Calculated properties

An O atom (of a hydroxyl; neighbours Ga at 1.86 Å (which has 5 O), In at 2.17 Å (6 O); H at 1.035 Å; 1.03 Å from the defect) at interstitial H (charge +1; as a hydroxyl; nearest metals Ga at 2.3 Å, Zn at 2.6 Å, In at 2.8 Å, In at 2.9 Å and In at 3.0 Å) in amorphous InGaZnO₄ (smeared by 1 eV, energy axis anchored to the peak position measured for ZnO) was studied in r²SCAN with a full core hole (remark: such values missed their lab check; a learned potential made the glass; includes a lasting rearrangement of the glass), where its O K-edge absorption threshold (taken at a cross-section of 0.25 Mb) equals 533.24 eV, its absorption-weighted mean photon energy ⟨E⟩ at the O K edge from 528 to 548 eV equals 539.63 eV, its location of the 1st of 2 maxima in the O K-edge absorption cross-section equals 536.0 eV and its O K-edge absorption peak energy (2nd of 2 peaks) equals 540.4 eV.
Within r²SCAN with a full core hole, an O atom (neighbours Ga at 1.89 Å (which has 4 O), In at 2.08 Å (4 O), In at 2.18 Å (5 O); 2.12 Å from the defect) at an O vacancy (charge +2; the missing O was bonded to 2 In and 1 Ga; nearest metals In at 2.2 Å, In at 2.4 Å, Ga at 2.8 Å, Ga at 3.1 Å and Ga at 3.4 Å) in a-In-Ga-O (cation ratio In:Ga = 1:1) (smeared by 1 eV, energy axis anchored to the peak position measured for ZnO) (remark: such values missed their lab check; a learned potential made the glass; includes a lasting rearrangement of the glass) is found to have an O K-edge absorption threshold (taken at a cross-section of 0.25 Mb) of 531.45 eV, an absorption-weighted mean photon energy ⟨E⟩ at the O K edge from 528 to 548 eV of 538.41 eV, a location of the 1st of 4 maxima in the O K-edge absorption cross-section of 533.1 eV, an O K-edge absorption peak energy (2nd of 4 peaks) of 537.7 eV, an energy of the 3rd of 4 peaks in the O K-edge XAS spectrum of 540.4 eV and a 4th peak energy in O K-XANES (of 4 peaks) of 544.6 eV.
An O atom (neighbours Zn at 1.96 Å (which has 4 O), In at 2.05 Å (4 O), In at 2.14 Å (5 O); 2.45 Å from the defect) at an O vacancy (charge +2; the missing O was bonded to 2 In and 1 Ga; nearest metals In at 2.2 Å, Ga at 2.5 Å, In at 2.5 Å, Zn at 3.4 Å and In at 3.9 Å) in non-crystalline In–Ga–Zn oxide with [In]:[Ga]:[Zn] = 1:1:2 (smeared by 1 eV, energy axis anchored to the peak position measured for ZnO) was studied in r²SCAN with half a core hole (remark: such values missed their lab check; a learned potential made the glass; includes a lasting rearrangement of the glass), where its O K-edge absorption threshold (taken at a cross-section of 0.25 Mb) equals 530.66 eV, its absorption-weighted mean photon energy ⟨E⟩ at the O K edge from 528 to 548 eV equals 538.19 eV, its location of the 1st of 2 maxima in the O K-edge absorption cross-section equals 532.1 eV and its O K-edge absorption peak energy (2nd of 2 peaks) equals 537.0 eV.
Within LAK with a full core hole on r²SCAN geometries, an O atom (neighbours Zn at 1.92 Å (which has 4 O), Zn at 1.94 Å (5 O), In at 2.08 Å (5 O)) in amorphous In-Ga-Zn oxide (In:Ga:Zn = 1:3:6) (defect-free, quenched sample 2, 1 eV broadening, energy scale calibrated to ZnO's measured peak) (remark: such values missed their lab check; a learned potential made the glass) is found to have an O K-edge absorption threshold (taken at a cross-section of 0.25 Mb) of 531.47 eV, an absorption-weighted mean photon energy ⟨E⟩ at the O K edge from 528 to 548 eV of 538.12 eV, a location of the 1st of 2 maxima in the O K-edge absorption cross-section of 534.9 eV and an O K-edge absorption peak energy (2nd of 2 peaks) of 541.1 eV.
An O atom (neighbours Ga at 1.82 Å (which has 4 O), In at 2.06 Å (5 O), In at 2.15 Å (5 O)) in non-crystalline In–Ga–Zn oxide with [In]:[Ga]:[Zn] = 4:2:3 (pristine structure from quench run 4, 1 eV line broadening, absolute energy scale set by the measured peak of ZnO) was studied in r²SCAN with a full core hole (remark: such values missed their lab check; a learned potential made the glass), where its O K-edge absorption threshold (taken at a cross-section of 0.25 Mb) equals 531.78 eV, its absorption-weighted mean photon energy ⟨E⟩ at the O K edge from 528 to 548 eV equals 538.83 eV, its location of the 1st of 3 maxima in the O K-edge absorption cross-section equals 533.2 eV, its O K-edge absorption peak energy (2nd of 3 peaks) equals 538.2 eV and its energy of the 3rd of 3 peaks in the O K-edge XAS spectrum equals 541.8 eV.
Within r²SCAN with a full core hole, an O atom (neighbours Ga at 1.83 Å (which has 4 O), Ga at 1.93 Å (4 O), Ga at 2.02 Å (5 O); 2.38 Å from the defect) at an O vacancy (charge 0; the missing O was bonded to 4 Ga; nearest metals Ga at 1.4 Å, Ga at 2.0 Å, Ga at 2.1 Å, Ga at 2.2 Å and Ga at 3.4 Å) in amorphous Ga₂O₃ (smeared by 1 eV, energy axis anchored to the peak position measured for ZnO) (remark: such values missed their lab check; a learned potential made the glass) is found to have an O K-edge absorption threshold (taken at a cross-section of 0.25 Mb) of 532.39 eV, an absorption-weighted mean photon energy ⟨E⟩ at the O K edge from 528 to 548 eV of 538.77 eV, a location of the 1st of 2 maxima in the O K-edge absorption cross-section of 534.0 eV and an O K-edge absorption peak energy (2nd of 2 peaks) of 538.3 eV.
The mean spectrum of 8 random O atoms in non-crystalline In–Ga–Zn oxide with [In]:[Ga]:[Zn] = 5:1:3 (pristine structure from quench run 1, 1 eV line broadening, absolute energy scale set by the measured peak of ZnO) was studied in r²SCAN with half a core hole (remark: such values missed their lab check; a learned potential made the glass), where its O K-edge absorption threshold (taken at a cross-section of 0.25 Mb) equals 531.51 eV, its absorption-weighted mean photon energy ⟨E⟩ at the O K edge from 528 to 548 eV equals 538.40 eV, its location of the 1st of 2 maxima in the O K-edge absorption cross-section equals 534.0 eV and its O K-edge absorption peak energy (2nd of 2 peaks) equals 536.9 eV.
Within r²SCAN with half a core hole, an O atom (of a hydroxyl; neighbours In at 2.12 Å (which has 5 O), In at 2.16 Å (5 O), Zn at 2.46 Å (5 O); H at 1.040 Å; 1.04 Å from the defect) at interstitial H (charge +1; as a hydroxyl; nearest metals Zn at 2.4 Å, In at 2.5 Å, Zn at 2.6 Å, In at 2.7 Å and Zn at 2.7 Å) in a-In-Zn-O (cation ratio In:Zn = 1:1) (smeared by 1 eV, energy axis anchored to the peak position measured for ZnO) (remark: such values missed their lab check; a learned potential made the glass; includes a lasting rearrangement of the glass) is found to have an O K-edge absorption threshold (taken at a cross-section of 0.25 Mb) of 532.12 eV, an absorption-weighted mean photon energy ⟨E⟩ at the O K edge from 528 to 548 eV of 540.04 eV, a location of the 1st of 4 maxima in the O K-edge absorption cross-section of 533.6 eV, an O K-edge absorption peak energy (2nd of 4 peaks) of 537.5 eV, an energy of the 3rd of 4 peaks in the O K-edge XAS spectrum of 541.4 eV and a 4th peak energy in O K-XANES (of 4 peaks) of 545.8 eV.
An O atom (neighbours Ga at 1.91 Å (which has 4 O), Zn at 2.01 Å (4 O), In at 2.26 Å (5 O), In at 2.28 Å (5 O); 2.14 Å from the defect) at an O vacancy (charge +2; the missing O was bonded to 1 In, 1 Ga and 2 Zn; nearest metals Zn at 2.0 Å, Ga at 2.1 Å, In at 2.3 Å, Zn at 2.8 Å and Zn at 3.0 Å) in non-crystalline In–Ga–Zn oxide with [In]:[Ga]:[Zn] = 5:1:6 (smeared by 1 eV, energy axis anchored to the peak position measured for ZnO) was studied in LAK with a full core hole on r²SCAN geometries (remark: such values missed their lab check; a learned potential made the glass), where its O K-edge absorption threshold (taken at a cross-section of 0.25 Mb) equals 531.80 eV, its absorption-weighted mean photon energy ⟨E⟩ at the O K edge from 528 to 548 eV equals 538.36 eV, its location of the 1st of 2 maxima in the O K-edge absorption cross-section equals 534.1 eV and its O K-edge absorption peak energy (2nd of 2 peaks) equals 538.8 eV.
Within r²SCAN with a full core hole, an O atom (neighbours Ga at 2.03 Å (which has 5 O), In at 2.03 Å (4 O), In at 2.14 Å (5 O), In at 2.39 Å (7 O); 2.75 Å from the defect) at an O vacancy (charge +2; the missing O was bonded to 3 In and 1 Zn; nearest metals In at 2.4 Å, Zn at 2.5 Å, In at 2.6 Å, In at 2.6 Å and In at 3.4 Å) in amorphous In-Ga-Zn oxide (In:Ga:Zn = 2:1:1) (1 eV broadening, energy scale calibrated to ZnO's measured peak) (remark: such values missed their lab check; a learned potential made the glass) is found to have an O K-edge absorption threshold (taken at a cross-section of 0.25 Mb) of 531.26 eV, an absorption-weighted mean photon energy ⟨E⟩ at the O K edge from 528 to 548 eV of 538.80 eV, a location of the 1st of 3 maxima in the O K-edge absorption cross-section of 532.5 eV, an O K-edge absorption peak energy (2nd of 3 peaks) of 535.2 eV and an energy of the 3rd of 3 peaks in the O K-edge XAS spectrum of 540.4 eV.
Within r²SCAN with a full core hole, an O atom (neighbours Ga at 1.92 Å (which has 5 O), Ga at 1.95 Å (5 O), In at 2.11 Å (5 O)) in a-In-Ga-O (cation ratio In:Ga = 3:1) (pristine structure from quench run 1, 1 eV line broadening, absolute energy scale set by the measured peak of ZnO) (remark: such values missed their lab check; a learned potential made the glass) is found to have an O K-edge absorption threshold (taken at a cross-section of 0.25 Mb) of 531.67 eV, an absorption-weighted mean photon energy ⟨E⟩ at the O K edge from 528 to 548 eV of 538.91 eV, a location of the 1st of 3 maxima in the O K-edge absorption cross-section of 533.6 eV, an O K-edge absorption peak energy (2nd of 3 peaks) of 537.8 eV and an energy of the 3rd of 3 peaks in the O K-edge XAS spectrum of 540.2 eV.
Within LAK with a full core hole on r²SCAN geometries, an O atom (neighbours Zn at 1.90 Å (which has 4 O), Zn at 2.04 Å (4 O), In at 2.14 Å (5 O), In at 2.19 Å (6 O)) in a-In-Zn-O (cation ratio In:Zn = 1:3) (pristine structure from quench run 2, 1 eV line broadening, absolute energy scale set by the measured peak of ZnO) (remark: such values missed their lab check; a learned potential made the glass) is found to have an O K-edge absorption threshold (taken at a cross-section of 0.25 Mb) of 531.82 eV, an absorption-weighted mean photon energy ⟨E⟩ at the O K edge from 528 to 548 eV of 538.55 eV, a location of the 1st of 4 maxima in the O K-edge absorption cross-section of 534.1 eV, an O K-edge absorption peak energy (2nd of 4 peaks) of 538.4 eV, an energy of the 3rd of 4 peaks in the O K-edge XAS spectrum of 542.8 eV and a 4th peak energy in O K-XANES (of 4 peaks) of 546.6 eV.
An O atom (of a hydroxyl; neighbours Zn at 2.08 Å (which has 5 O), In at 2.27 Å (6 O), In at 2.32 Å (6 O); H at 0.971 Å; 0.97 Å from the defect) at interstitial H (charge +1; as a hydroxyl; nearest metals Zn at 2.4 Å, In at 2.5 Å, In at 2.8 Å, Ga at 2.9 Å and Zn at 2.9 Å) in non-crystalline In–Ga–Zn oxide with [In]:[Ga]:[Zn] = 1:3:2 (smeared by 1 eV, energy axis anchored to the peak position measured for ZnO) was studied in r²SCAN with a full core hole (remark: such values missed their lab check; a learned potential made the glass), where its O K-edge absorption threshold (taken at a cross-section of 0.25 Mb) equals 533.38 eV, its absorption-weighted mean photon energy ⟨E⟩ at the O K edge from 528 to 548 eV equals 539.06 eV, its location of the 1st of 2 maxima in the O K-edge absorption cross-section equals 534.8 eV and its O K-edge absorption peak energy (2nd of 2 peaks) equals 539.1 eV.
The mean spectrum of 8 random O atoms in amorphous In-Ga-Zn oxide (In:Ga:Zn = 3:1:2) (defect-free, quenched sample 1, 1 eV broadening, energy scale calibrated to ZnO's measured peak) was studied in r²SCAN with a full core hole (remark: such values missed their lab check; a learned potential made the glass), where its O K-edge absorption threshold (taken at a cross-section of 0.25 Mb) equals 531.58 eV, its absorption-weighted mean photon energy ⟨E⟩ at the O K edge from 528 to 548 eV equals 538.38 eV, its location of the 1st of 2 maxima in the O K-edge absorption cross-section equals 533.5 eV and its O K-edge absorption peak energy (2nd of 2 peaks) equals 536.9 eV.
An O atom (of a hydroxyl; neighbours Zn at 1.96 Å (which has 4 O), Zn at 2.01 Å (4 O), In at 2.36 Å (5 O); H at 0.980 Å; 0.98 Å from the defect) at interstitial H (charge +1; as a hydroxyl; nearest metals Zn at 2.3 Å, Zn at 2.4 Å, Zn at 2.5 Å, Zn at 2.6 Å and In at 2.7 Å) in amorphous In-Ga-Zn oxide (In:Ga:Zn = 1:1:4) (1 eV broadening, energy scale calibrated to ZnO's measured peak) was studied in r²SCAN with half a core hole (remark: such values missed their lab check; a learned potential made the glass), where its O K-edge absorption threshold (taken at a cross-section of 0.25 Mb) equals 533.92 eV, its absorption-weighted mean photon energy ⟨E⟩ at the O K edge from 528 to 548 eV equals 539.96 eV, its location of the 1st of 2 maxima in the O K-edge absorption cross-section equals 539.3 eV and its O K-edge absorption peak energy (2nd of 2 peaks) equals 544.4 eV.
An O atom (neighbours Ga at 1.88 Å (which has 4 O), In at 2.14 Å (5 O), In at 2.40 Å (6 O)) in non-crystalline In–Ga–Zn oxide with [In]:[Ga]:[Zn] = 10:1:1 (pristine structure from quench run 4, 1 eV line broadening, absolute energy scale set by the measured peak of ZnO) was studied in r²SCAN with half a core hole (remark: such values missed their lab check; a learned potential made the glass), where its O K-edge absorption threshold (taken at a cross-section of 0.25 Mb) equals 531.49 eV, its absorption-weighted mean photon energy ⟨E⟩ at the O K edge from 528 to 548 eV equals 538.30 eV and its O K-edge absorption peak energy (single peak) equals 533.7 eV.